Computed values

Sc2FePt (P4/mmm), (110) surface, 9.0 Å film; r2SCAN+rVV10; specific surface energy 1.59 J/m²
V5GaAl2 intermetallic (#139), (100) face, 9.1 Å thick film; PET-OMat-S (machine-learned potential); specific surface energy 1.89 J/m²
hafnium zirconium copper silicide (HfZrCuSi4) (#63), (001) face, 7.3 Å thick film; PBEsol; specific surface energy 2.00 J/m²
FrNa2SbS4(100) surface (#121), 11.0 Å thick film; PET-MAD-S 1.6 (machine-learned potential); specific surface energy 0.27 J/m²
SrAgTeF(100) surface (#129), 8.6 Å thick film; LDA (remark: doubtful: it includes the strain energy of another functional's geometry); specific surface energy 0.70 J/m²
cesium silver niobium sulfide (Cs2AgNbS4) (#70), (010) face, 17.6 Å thick film; PET-MAD-S 1.6+D3(BJ) (machine-learned potential); specific surface energy 0.34 J/m²
MgZn4S4Te(11-20) surface (#160), 5.9 Å thick film; r²SCAN; specific surface energy 0.44 J/m²
Hf3Au2CuAl3 intermetallic (#189), (10-10) face, 17.5 Å thick film; PBEsol; specific surface energy 2.02 J/m²
TaNi2Al5 intermetallic (#139), (100) face, 3.9 Å thick film; SG4 (remark: doubtful: it includes the strain energy of another functional's geometry); specific surface energy 2.07 J/m²
CdCoOS (P4/nmm), (101) surface, 10.2 Å film; HSE06 (remark: doubtful: it includes the strain energy of another functional's geometry); specific surface energy -0.35 J/m²
Cr5Rh intermetallic (#123), (110) face, 8.0 Å thick film; CHGNet 0.3.0 (machine-learned potential); specific surface energy 2.12 J/m²
Co4Pd intermetallic (#166), (11-20) face, 5.1 Å thick film; SevenNet-l3i5 (machine-learned potential); specific surface energy 2.18 J/m²
Sn2Si3C4Ge (Imm2), (010) surface, 5.1 Å film; PBEsol; specific surface energy 1.47 J/m²
cesium potassium iridium fluoride (Cs2KIrF6) (#225), (110) face, 9.6 Å thick film; BLYP; specific surface energy 0.39 J/m²
MgHg2Te3 (Cc), (010) surface, 20.6 Å film; optB86b-vdW (remark: doubtful: it includes the strain energy of another functional's geometry); specific surface energy 0.36 J/m²
strontium copper bismuth selenide (SrCuBiSe3) (#11), (010) face, 4.1 Å thick film; r2SCAN+SOC (remark: doubtful: it includes the strain energy of another functional's geometry); specific surface energy 0.40 J/m²
CaAl4 intermetallic (#139), (100) face, 6.4 Å thick film; MACE-MPA-0 (machine-learned potential); specific surface energy 0.85 J/m²
Fe3Al4 intermetallic (#139), (100) face, 4.5 Å thick film; HSE06 (remark: doubtful: it includes the strain energy of another functional's geometry); specific surface energy 1.68 J/m²
CmAs (Fm-3m), (001) surface, 11.6 Å film; LDA (remark: doubtful: it includes the strain energy of another functional's geometry); specific surface energy 4.67 J/m²
BaTiO3 (P21/m), (001) surface, 12.6 Å film; rigid-ion Morse (force field); specific surface energy 0.44 J/m²
barium indium telluride (BaIn2Te4) (#97), (100) face, 16.9 Å thick film; HSE06; specific surface energy 0.16 J/m²
indium gallium aluminum arsenide (In2Ga2AlAs5) (#119), (100) face, 6.2 Å thick film; PBEsol; specific surface energy 0.69 J/m²
SrAg5In intermetallic (#119), (100) face, 3.6 Å thick film; r²SCAN; specific surface energy 0.88 J/m²
indium gallium aluminum phosphide (InGaAlP3) (#36), (110) face, 7.7 Å thick film; r²SCAN; specific surface energy 0.77 J/m²
SrMgAu intermetallic (#62), (001) face, 17.8 Å thick film; HSE06 (remark: doubtful: it includes the strain energy of another functional's geometry); specific surface energy 0.65 J/m²
Y3Pd2Sn3 (P-62m), (10-10) surface, 19.6 Å film; HSE06 (remark: doubtful: it includes the strain energy of another functional's geometry); specific surface energy 1.32 J/m²
cesium lithium copper bromide (CsLiCu2Br4) (#23), (010) face, 12.5 Å thick film; r2SCAN+D4+SOC (remark: doubtful: it includes the strain energy of another functional's geometry); specific surface energy 0.14 J/m²
LaYSbO2 (I4mm), (100) surface, 9.8 Å film; PBEsol; specific surface energy 0.89 J/m²
InSbO3 (R3m), (11-20) surface, 11.9 Å film; r²SCAN (remark: doubtful: it includes the strain energy of another functional's geometry); specific surface energy 0.99 J/m²
ScAuAg intermetallic (#107), (110) face, 7.4 Å thick film; PBEsol; specific surface energy 1.28 J/m²
Mg2LaY2 intermetallic (#63), (001) face, 11.0 Å thick film; HSE12s (remark: doubtful: it includes the strain energy of another functional's geometry); specific surface energy 0.92 J/m²
tetragonal BaO2(100) surface, 15.1 Å thick film; PET-OMat-S (machine-learned potential); specific surface energy 0.82 J/m²